Simulation summary

When solid Tl4(OtBu)4 (molecular solid crystallizing in P-43n, primitive cell containing 8 formula units) is calculated with rev-vdW-DF2, the average thallium–oxygen bond length is 2.521 Å, the smallest intermolecular H–H separation is 2.17 Å, the shortest intermolecular C···H distance is 2.97 Å, the smallest intermolecular C–C separation is 3.96 Å and the shortest intermolecular Tl···C distance is 3.93 Å.